- MoRuCuAl6 in I4mm: PET-OMat-S (machine-learned potential) compression modulus 104 GPa